DFT results

With r2SCAN+rVV10//rev-vdW-DF2, we obtain for the Mo(CH₂CHCHCH₂)(CH₂CHCHCH)* fragmentation step giving Mo(CH₂CHCHCH₂)* + CH₂CHCHCH* on an Mo(110) slab (remark: the same calculation in rev-vdW-DF2 missed its lab check) a transition-state energy relative to the adsorbed reactant of 0.86 eV. Calculations on the gas-phase reaction HF + Si(NH2)(OSiH3)3 → NH3 + SiF(OSiH3)3 (second reactant: a molecular model of an amino group on oxide; surface modeled: silicon oxynitride) with PBE0-D3(BJ)//ωB97X-D3(BJ) (remark: not checked against measurements) yield a ΔH of reaction at 298 K of -78.0 kJ mol⁻¹. With RPBE//rev-vdW-DF2, we obtain for MoAl3 (space group C2/m) an enthalpy of formation at 298 K (harmonic approximation) of -0.303 eV atom⁻¹. Calculations on a substitutional Ag dopant (Ag_{Si}) in Si (silicon) (charge state +1) with DFT-PBEsol (remark: rough, as its electronic state depends on the k-points; the force constants are rough; sensitive to a small gap between the defect's levels) yield a longitudinal force constant Φ_L(Ag–Si) for the 4 Si atoms nearest to Ag of 4.6 eV/Å². With DFT-HSE06, we obtain for the B interstitial (Bᵢ) in hexagonal lanthanum oxide (space group P3̄m1, No. 164) (remark: r2SCAN misplaces the host's 4f levels; a lower state may be missing; the host's gap may be too narrow; this method missed its lab check) a (3+/1−) CTL above the VBM of 4.08 eV, a (3+/1−) CTL below the CBM of 1.19 eV, a (1−/3−) CTL above the VBM of 4.32 eV and a (1−/3−) CTL below the CBM of 0.95 eV. Calculations on a surface Ru atom (bonded to H, 6 Al and 4 Ru, and to S of the adsorbate; 0.2 Å above the adsorbate-free surface's top heavy atom) beside reacted BuSH (split into C4H9S (on Ru) and H (on Ru)) on clean (110) surface of RuAl (adsorbate coverage of 1.00 per nm²) with PBEsol ΔSCF on r2SCAN+rVV10 geometries (remark: its lab check passed, but had no case like this; its calibration, in a metal, may not carry over; other products may be lower) yield a binding energy of the Ru 3d5/2 photoemission line (zero at the Fermi level, calibrated using one measured line) of 279.07 eV. Calculations on a Ga atom (bonded to 4 O; 2.48 Å from the defect) at interstitial H (charge +1; as a hydroxyl; nearest metals Ga at 2.4 Å, Ga at 2.5 Å, In at 2.5 Å, Ga at 2.8 Å and Ga at 2.9 Å) in amorphous In-Ga-O with In:Ga = 1:5 with HSE06 on r2SCAN geometries (remark: such values missed their lab check; a learned potential made the glass) yield a gallium-71 quadrupolar coupling C_Q of -13.8 MHz. With HISS, we obtain for near-interface H interstitial in the m-ZrO₂(001)/a-SiO₂ stack (4.7 Å into the monoclinic ZrO2 from interface 1, bonded to 1 O at charge +1, bonded to 3 Zr at charge -1, Fermi level at the VBM of monoclinic ZrO2, against H2 molecules) (remark: one site in one model; the H stays a proton, with its electrons on the stack's own atoms; not checked against measurements) an E^f (q = 0) of 2.34 eV. Calculations on the second TS in the aqueous Si-O bond-breaking reaction between H₂SO₄ and the Si(OSiH₃)F₂-OSiH₃ cluster model of SiO₂ (3 further explicit waters, etchant at 1 mol/L, its parts already together, associative path; at this point: H transfer) with B3LYP-D4/C-PCM yield a distance between the central Si and the leaving O of 1.789 Å and an absolute value of the imaginary frequency of 461 cm-1. With HSE06+rVV10 on r2SCAN+rVV10 geometries, we obtain for one Nb atom on suspended single-layer 1H-MoSe₂ with two adjacent Se2 double vacancies, each an empty column (relaxed adsorbed position, 77 atoms per periodic cell of the sheet) a highest occupied level relative to vacuum on the atom side of -5.41 eV and a LUMO energy relative to the vacuum level on the atom's side of -4.70 eV. With DFT (LDA), we obtain for wurtzite ZnO doped with 16.7% Mg on the cation sites (cell and ions relaxed to zero stress, single Zn₄₀Mg₈O₄₈ SQS cell) (remark: the same calculation in r2SCAN+rVV10 missed its lab check) a basal-plane high-frequency permittivity ε_∞,11, 3 ∥ c of 4.42 and an electronic contribution-only relative permittivity ε_∞,33, 3 ∥ c of 4.51. Calculations on α-tantalum hemicarbide (cell and coordinates from the r²SCAN meta-GGA) with HSE06 + Boltzmann transport with a constant relaxation time (remark: the same calculation in r2SCAN missed its lab check on Hall coefficients for a constant mean free path) yield an ordinary Hall coefficient for B ∥ a and ω_cτ ≪ 1 at 295 K (R_H < 0 for electrons) of -22.4 ×10⁻¹⁰ m³/C, a R_H (ordinary, B → 0, B ∥ c, T = 295 K, negative if electron-like) of -15.3 ×10⁻¹⁰ m³/C and an ordinary ⟨R_H⟩ (295 K, B → 0, orientation average) of -20.0 ×10⁻¹⁰ m³/C.